DFT results

According to r2SCAN + T-matrix and Boltzmann transport, a Zn_Si center in 4H-silicon carbide (4H phase, Si h site, -1 charge state with 1 unpaired electron, 1×10²⁰ defects per cm³, without scattering by free carriers, at 300 K in the relaxation time approximation) (remark: this method missed its lab check on dopants that give free carriers; the defect's scattering is probably a little low; leaves out scattering by the defect's spin or reorientation; rough, as its electronic state depends on the k-points) has an upper cutoff frequency for 50% of the cumulative phonon thermal conductivity of 2.6 THz and a phonon MFP at 50% thermal conductivity accumulation of 1700 nm.

At the PBEsol (partly with r2SCAN force constants) + T-matrix and Boltzmann transport level, a Pᵢ center in sapphire (alumina) (-1 charge state, 1 × 10²⁰ defects per cm³, at 300 K within the relaxation time approximation, excluding scattering by free carriers) (remark: the same calculation in r2SCAN missed its lab check on dopants that give free carriers; the defect's scattering is probably a little low) shows an upper cutoff frequency for 50% of the cumulative phonon thermal conductivity of 3.6 THz and a phonon MFP at 50% thermal conductivity accumulation of 39 nm.

At the r2SCAN + T-matrix and Boltzmann transport level, a Ta_Al center in zinc-blende aluminum antimonide (neutral defect with 2 unpaired electrons, concentration 1 × 10²⁰ cm⁻³, T = 300 K, RTA) (remark: this method missed its lab check; leaves out scattering by the defect's spin or reorientation) shows an upper cutoff frequency for 50% of the cumulative phonon thermal conductivity of 1.8 THz and a phonon MFP at 50% thermal conductivity accumulation of 150 nm.

At the HSE06 (partly with r2SCAN force constants) + T-matrix and Boltzmann transport level, a K_In center in zinc-blende indium phosphide (BTE-RTA, T = 300 K, off-centre K with q = -2, n_def = 1 × 10^20 cm^-3, phonon–electron scattering omitted) (remark: the same calculation in r2SCAN missed its lab check on dopants that give free carriers; the defect's scattering is probably a little low) shows an upper cutoff frequency for 50% of the cumulative phonon thermal conductivity of 0.78 THz and a phonon MFP at 50% thermal conductivity accumulation of 560 nm.

According to PBEsol (partly with r2SCAN force constants) + T-matrix and Boltzmann transport, a Mgᵢ center in zinc-blende indium arsenide (+2 charge state, 1 × 10²⁰ defects per cm³, at 300 K within the relaxation time approximation, excluding scattering by free carriers) (remark: the same calculation in r2SCAN missed its lab check on dopants that give free carriers; the defect's scattering is probably a little low; the host's gap nearly or wholly closes in this functional) has an upper cutoff frequency for 50% of the cumulative phonon thermal conductivity of 0.89 THz and a phonon MFP at 50% thermal conductivity accumulation of 400 nm.

At the HSE06 (partly with r2SCAN force constants) + T-matrix and Boltzmann transport level, a Mg_Hf center in baddeleyite-type hafnium oxide (charge state +1, 1 unpaired electron, free-carrier scattering neglected, defect concentration 1 × 10²⁰ cm⁻³, T = 300 K, RTA) (remark: the same calculation in r2SCAN missed its lab check on dopants that give free carriers; the defect's scattering is probably a little low; leaves out scattering by the defect's spin or reorientation; the host's anharmonic force constants fit less well than usual) shows an upper cutoff frequency for 50% of the cumulative phonon thermal conductivity of 2.1 THz and a phonon MFP at 50% thermal conductivity accumulation of 28 nm.

According to PBEsol (partly with r2SCAN force constants) + T-matrix and Boltzmann transport, Se on O's site in beta-Ga2O3 (C2/m) (threefold (two octahedral Ga neighbors) O site, charge +2, Se relaxed off the site, no free-carrier scattering, 1e20 defects/cm³, 300 K, relaxation-time approximation) (remark: the same calculation in r2SCAN missed its lab check on dopants that give free carriers; the defect's scattering is probably a little low) has an upper cutoff frequency for 50% of the cumulative phonon thermal conductivity of 2.0 THz and a phonon MFP at 50% thermal conductivity accumulation of 51 nm.